Calculations on an In atom (with a share of the trapped electrons; neighbours O at 2.09, 2.13, 2.16, 2.23 and 2.38 Å; nearest metal In at 2.88 Å; 2.01 Å from the defect) at an O vacancy (charge 0; the missing O was bonded to 3 In; nearest metals In at 1.9 Å, In at 2.0 Å, In at 2.1 Å, Zn at 2.9 Å and Ga at 3.4 Å) in amorphous InGaZnO4 generated with a cooling rate of 3 K/ps with DFT (r2SCAN) (remark: not checked against measurements; a learned potential made the glass; with the core hole its sign may differ) yield an In 1s XPS binding energy shift (initial-state approximation) referenced to the mean of all In sites in the defect-free film of 0.08 eV and an In 1s BE shift (initial state only, same atom, defective minus pristine) of 0.47 eV.